Computed values

crystal, symmetry, theory, net moment [μB/atom]
triclinic NaYbP2S6, P-1, PBE+D3, 0.09